Simulation summary

Q: What does DFT-HSE06 give for NbAgCu4 (F-43m)?
A: The lowest q = 0 optical phonon frequency ν_opt (minus sign if imaginary) is 92.71 cm⁻¹.

Q: What does DFT-PBEsol give for K2TlAs (#38)?
A: The lowest q = 0 optical phonon frequency ν_opt (minus sign if imaginary) is 46.20 cm⁻¹.

Q: What does DFT-PBEsol give for Cu7Cd (#225)?
A: The lowest q = 0 optical phonon frequency ν_opt (minus sign if imaginary) is 82.79 cm⁻¹.

Task: estimate the DFT-PBEsol result for Hf2Zr2NbN5 (R-3m).
Answer: lowest q = 0 optical phonon frequency ν_opt (minus sign if imaginary) 86.82 cm⁻¹

Q: What does PET-OMat-S (machine-learned potential) give for In4AlAsSb4 (#160)?
A: The lowest q = 0 optical phonon frequency ν_opt (minus sign if imaginary) is 23.73 cm⁻¹.

Task: estimate the MACE-MPA-0 (machine-learned potential) result for Ta3Co2Mo4 (#164).
Answer: lowest q = 0 optical phonon frequency ν_opt (minus sign if imaginary) 68.82 cm⁻¹

Task: estimate the MACE-MPA-0 (machine-learned potential) result for Gd2Cu2In (P4/mbm).
Answer: lowest q = 0 optical phonon frequency ν_opt (minus sign if imaginary) 55.96 cm⁻¹

Task: estimate the vdW-DF result for SrAu2 (#191).
Answer: lowest q = 0 optical phonon frequency ν_opt (minus sign if imaginary) 46.30 cm⁻¹